In the lab, Ce2O3 (P-3m1) shows a band gap of 2.4 eV. According to r²SCAN0, hexagonal cerium(III) oxide has a computed energy band gap of 4.05 eV.

At the r²SCANh level, Na2SO3 [P-3] shows a computed minimum vertical gap between the valence and conduction bands of 6.54 eV.